{"formula": "α-cristobalite SiO2(101) with a single-silanol density of 4.9 nm⁻²", "case": "band of the bend of CH bonded to two C and Hf (mixed with the C-C stretch of CH bonded to two C and Hf; the 2nd highest in wavenumber of 5 such; 2 modes per cell) at the reacting site before the step O-Hf(C5H5)(OH)2* + H2O → O-Hf(OH)3* + CpH (earlier: HfCp(NMe2)3 binds at O-H and loses NMe2 as HNMe2, then H2O replaces the grafted group's NMe2 with OH, releasing HNMe2 (twice)), cell area 1.6 nm²", "xc": "PBEsol", "remark": "not checked against measurements; rough, from few k-points", "IIR per cell (in-plane, x + y) [km/mol]": 2.8}